First-principles data

| crystal | symmetry | system | method | remark | result |
|---|---|---|---|---|---|
| L10 FeNi (110) | P4/mmm, #123 | 8.7 Å thick film | DFT (PBEsol) | - | surface energy 2.8 J/m² |
| KSe₂Tl | I4/mcm, #140 | - | DFT-LDA | - | volume 27 Å³ per atom |
| YbCr2Si2 | I4/mmm | (100) surface, 5.6 Å film | DFT (r2SCAN) | 4f moments left out | magnetic moment 1.4 μB per atom |
| At2Br | C2 | sheet, 3 layers | TASK | - | electron affinity 4.9 eV |
| BiSb₂Sc₄ | I4̄2d, #122 | - | DFT (r2SCAN) | - | lattice constant a 8.770 Å; lattice constant c 8.707 Å |
| Pt₅Ta | - | slab cut parallel to the (110) plane, slab thickness ca. 14 Å, Miller indices {311} in the underlying cubic lattice, Ni substitution at the outermost Pt positions | hybrid DFT (HSE06) | - | work function 4.9 eV |
| zircon O₄TbV (100) | - | 10.7 Å thick film | DFT (r2SCAN) | - | magnetic moment 1.0 μB per atom |
| CuInPdZr | F4̄3m, #216 | - | PET-MAD-S 1.6 (machine-learned potential) | - | volume 17 Å³ per atom |
| Fe₅Rh (100) | C2/m, #12 | 4.3 Å thick film | MACE-MPA-0 (machine-learned potential) | - | surface energy 2.5 J/m² |
| AuBa₂ClO₂ | R3̄m, #166 | neutral Ba monovacancy (V_Ba), 42-atom simulation cell | B1WC | - | calculated widest gap near the Fermi level 2.733 eV; calculated gap between filled and empty levels 0.497 eV; net spin moment of the cell 2 μB; largest spin moment on one atom 0.279 μB |
| Co₃Nb₂Zn₂ (0001) | R3̄m, #166 | 6.3 Å thick film | BLYP | - | density of states within about 0.2 eV of the Fermi level 0.472 states/eV per atom; largest spin moment on one atom 0.017 μB |
| Nb₅W₂ | I4/mmm, #139 | neutral W monovacancy (V_W), tungsten-rich, 35 atoms/cell | DFT (PBEsol) | - | formation energy 3.9 eV |
| Al₂C₅Hf₂Ti₂ | R3̄m, #166 | - | HSE03 | - | density of states within about 0.4 eV of the Fermi level 0.215 states/eV per atom |
| AgSe₂Y (100) | P4̄2₁m, #113 | 16.6 Å thick film | hybrid DFT (HSE06) | - | surface energy 0.5 J/m² |
| AgSc₂Si₂ | P4/mbm, #127 | Er-on-Sc substitution (Er_Sc), substituted fraction x = 1/12 | PET-OMat-S (machine-learned potential) | - | substitution energy 0.1 eV |
| Ca2IrRh3 | R-3m | Mn substituting for Ir, 1 in 4 | mBEEF | - | density of states within about 0.4 eV of the Fermi level 0.828 states/eV per atom; spin polarisation near the Fermi level -0.50 %; net spin moment of the cell 5.069 μB; largest spin moment on one atom 4.004 μB |
| W13Cr3 | Amm2 | Hf substituting for W (site 2 of 7), 1 in 26 | DFT (PBEsol) | - | substitution energy 0.0 eV |
| WIr | - | (110) film, about 8 Å thick ({100} on the underlying cubic axes), with Co for the outermost Ir | hybrid DFT (HSE06) | doubtful | work function 4.1 eV |
| CdO₆SnW (100) | P4₂nm, #102 | 9.7 Å thick film | hybrid DFT (HSE06) | - | mean distance to the nearest neighbour 1.919 Å; distance between the film's outermost nuclei 9.728 Å; shortest distance between two atoms 1.744 Å |
| Ag₄S₂SeTe₃ | Cm, #8 | - | SG4 | - | density of states within about 0.4 eV of the Fermi level 0.381 states/eV per atom; energy of mixing from Ag2Te2S and Ag2Se2S in the C2/m structure -2.448 meV/atom |
| Hf₄O | Pm3̄m, #221 | Ti-on-Hf substitution (Ti_Hf) (14-fold site), substituted fraction x = 1/32 | r²SCAN+D3(BJ)+SOC | doubtful: it includes the strain energy of another functional's geometry | substitution energy 0.1 eV |
| YSc5N6 | P4/mmm | neutral Y-on-Sc antisite (site 3 of 3), 48-atom cell, from the pure elements | r²SCAN+D3(BJ)-ATM | - | formation energy 0.8 eV |
| AgBaMg₂Si | Fmm2, #42 | - | DFT (PBEsol) | - | density of states within about 0.4 eV of the Fermi level 0.450 states/eV per atom |
| NiO₅RaSr₂ | Immm, #71 | - | DFT (r2SCAN) | - | magnetic moment 0.0 μB per atom |